{"formula": "AuScSe2", "sg": "P3m1", "case": "(11-20) plane strained biaxially by +2.4%", "xc": "GGA-PBEsol", "wavenumber of the lowest-lying optical phonon at the Brillouin zone centre (negative if imaginary) [cm^-1]": 62.54}
{"formula": "Sn2PbSi", "sg": "P-4m2", "xc": "PET-MAD-S 1.6 (machine-learned potential)", "wavenumber of the lowest-lying optical phonon at the Brillouin zone centre (negative if imaginary) [cm^-1]": 40.15}
{"formula": "CsCdP3O6", "sg": "R3", "xc": "GGA-PBEsol", "wavenumber of the lowest-lying optical phonon at the Brillouin zone centre (negative if imaginary) [cm^-1]": 64.55, "mean clamped-ion dielectric constant": 3.462, "directionally averaged long-wavelength refractive index": 1.861, "birefringence (ne − no)": -0.009}
{"formula": "Bi4S3Te3", "sg": "P2/m", "xc": "MACE-MPA-0+D3(BJ) (machine-learned potential)", "wavenumber of the lowest-lying optical phonon at the Brillouin zone centre (negative if imaginary) [cm^-1]": 33.58}
{"formula": "Cd2AsCl", "sg": "R3m", "case": "+2.4% biaxial strain in the (0001) plane", "xc": "GGA-PBE", "wavenumber of the lowest-lying optical phonon at the Brillouin zone centre (negative if imaginary) [cm^-1]": 18.55}
{"formula": "PSeS", "sg": "C2/m", "xc": "PET-OMat-S+D3(BJ) (machine-learned potential)", "wavenumber of the lowest-lying optical phonon at the Brillouin zone centre (negative if imaginary) [cm^-1]": -214.2}
{"formula": "Re", "sg": "P6_3/mmc", "case": "ε_[0001] = +2%, uniaxial", "xc": "GGA-PBE", "wavenumber of the lowest-lying optical phonon at the Brillouin zone centre (negative if imaginary) [cm^-1]": 83.20}
{"formula": "Mg2ZrSnO6", "sg": "Fm-3m", "xc": "MACE-MPA-0 (machine-learned potential)", "wavenumber of the lowest-lying optical phonon at the Brillouin zone centre (negative if imaginary) [cm^-1]": -295.4}
{"formula": "Cd5S2SeTe2", "sg": "I-4m2", "xc": "PET-OMAD-S (machine-learned potential)", "wavenumber of the lowest-lying optical phonon at the Brillouin zone centre (negative if imaginary) [cm^-1]": 30.23}
{"formula": "ordered Cd0.5Zn0.5Te", "sg": "P3m1", "xc": "DFT-LDA", "wavenumber of the lowest-lying optical phonon at the Brillouin zone centre (negative if imaginary) [cm^-1]": 28.61}
{"formula": "NaSr2SiI", "sg": "P4mm", "case": "[100], [001] shear strain component = +2.25%", "xc": "PET-MAD-S 1.6 (machine-learned potential)", "wavenumber of the lowest-lying optical phonon at the Brillouin zone centre (negative if imaginary) [cm^-1]": 43.50}
{"formula": "BaMgSe2", "sg": "R-3m", "xc": "GGA-PBEsol", "wavenumber of the lowest-lying optical phonon at the Brillouin zone centre (negative if imaginary) [cm^-1]": 94.51}
{"formula": "NbCrN", "sg": "P4/nmm", "xc": "r²SCAN", "wavenumber of the lowest-lying optical phonon at the Brillouin zone centre (negative if imaginary) [cm^-1]": 142.0}
{"formula": "AuBr", "case": "two-dimensional structure, biaxial in-plane strain ε = -1%", "xc": "r²SCAN", "wavenumber of the lowest-lying optical phonon at the Brillouin zone centre (negative if imaginary) [cm^-1]": 36.43}
{"formula": "Ba3Zr2HfO9", "sg": "P-3m1", "xc": "SevenNet-l3i5 (machine-learned potential)", "wavenumber of the lowest-lying optical phonon at the Brillouin zone centre (negative if imaginary) [cm^-1]": 80.97}
{"formula": "hexagonal diamond (C)", "case": "(0001) plane strained biaxially by +2%", "xc": "SCC-DFTB (tight binding)", "wavenumber of the lowest-lying optical phonon at the Brillouin zone centre (negative if imaginary) [cm^-1]": 565.3}
{"formula": "CaZnO2", "sg": "R3m", "xc": "SevenNet-l3i5 (machine-learned potential)", "wavenumber of the lowest-lying optical phonon at the Brillouin zone centre (negative if imaginary) [cm^-1]": 86.87}
{"formula": "GeHf5N8", "sg": "F-43m", "xc": "MACE-MPA-0 (machine-learned potential)", "wavenumber of the lowest-lying optical phonon at the Brillouin zone centre (negative if imaginary) [cm^-1]": 40.59}
{"formula": "InTe", "case": "sheet", "xc": "GGA-PBEsol", "wavenumber of the lowest-lying optical phonon at the Brillouin zone centre (negative if imaginary) [cm^-1]": 30.61}
{"formula": "TiAgAl2", "sg": "P4/mmm", "case": "under 1.5 GPa pressure", "xc": "SevenNet-0 (machine-learned potential)", "wavenumber of the lowest-lying optical phonon at the Brillouin zone centre (negative if imaginary) [cm^-1]": 94.29}
{"formula": "Ag3Cu3Sn2", "sg": "Amm2", "xc": "PET-OMat-S (machine-learned potential)", "wavenumber of the lowest-lying optical phonon at the Brillouin zone centre (negative if imaginary) [cm^-1]": 48.49}
{"formula": "HfSnS2Se2", "sg": "P3m1", "case": "under 2 GPa pressure", "xc": "optB88-vdW", "wavenumber of the lowest-lying optical phonon at the Brillouin zone centre (negative if imaginary) [cm^-1]": 35.05}
{"formula": "TaWS2Se2", "sg": "P-6m2", "xc": "PBE+D3(BJ)", "wavenumber of the lowest-lying optical phonon at the Brillouin zone centre (negative if imaginary) [cm^-1]": 24.03}
{"formula": "ordered CdS0.5Te0.5", "sg": "P3m1", "xc": "DFT-LDA", "wavenumber of the lowest-lying optical phonon at the Brillouin zone centre (negative if imaginary) [cm^-1]": 30.43}